DFT results

DFT (PBEsol) run on CaLaPt (Cmcm) finished: Debye temperature from elastic wave velocities = 167.2 K
DFT (PBEsol) run on BaSrLa2Se6 (Cm, No. 8) finished: Debye temperature from elastic wave velocities = 155.0 K
DFT (r2SCAN) run on Cs2ThAu2Te4 (C2/m) finished: Debye temperature from elastic wave velocities = 110.9 K
DFT (PBEsol) run on Na2AcYS4 (P2/m, No. 10) finished: Debye temperature from elastic wave velocities = 283.1 K
DFT (PBEsol) run on La2PdTe (R-3m, No. 166) finished: Debye temperature from elastic wave velocities = 189.4 K
DFT (PBEsol) run on NbRh2 (Cmcm, No. 63) finished: Debye temperature from elastic wave velocities = 394.1 K
DFT (PBEsol) run on RhCu2In (P4/mmm) finished: Debye temperature from elastic wave velocities = 364.0 K
DFT (PBEsol) run on K2LiI2Br (Immm) finished: Debye temperature from elastic wave velocities = 150.3 K